First-principles data

## bare Cu(111), reaction HfCp(NMe2)3 → C11H22HfN3* + H* (by C-H scission; HfCp(NMe2)3 = (cyclopentadienyl)tris(dimethylamido)hafnium) at a full inhibitor layer of HCOOH (bound by HCOOH → CHO2* + ½ H2; 6.7 per nm²), 1.48 nm² cell
r²SCAN+rVV10 results
remark: an unconfirmed saddle; the inhibitors move aside, over an unknown barrier
TS bond length of the reacting C–H pair: 1.47 Å
TS bond length of the reacting H–Cu pair: 2.58 Å
TS bond length of the reacting C–Cu pair: 3.34 Å